Simulation summary

With r2SCAN, we obtain for monoclinic CGaNbTa in No. 7 (m/n superlattice, m = 2, n = 2) a mean bond length at the Ta site for 3-fold coordination of 2.172 Å and a mean bond length at the Nb site for 3-fold coordination of 2.190 Å.